Simulation summary

We ran HSE06 on a Si atom (bonded to 1 H at 1.67 Å and 3 Si at 2.32 to 2.35 Å; bonded to the added H; 3.8 Å into the Si from the interface) at interstitial H (charge +1; 2.5 Å into the Si from the interface) in a stack of SiO2 on Si(001) (model 2) (remark: one small model of the interface) and found that its Si IAO charge (ground state) is 0.10 e. When a Si atom (bonded to 4 C at 1.88 to 1.90 Å; 6.8 Å into the 4H-SiC from the interface) in a stack of nitrided SiO2 on 4H-SiC(11-20) is calculated with HSE06 (remark: one small model of the interface), the Si IAO charge (ground state) is 1.05 e.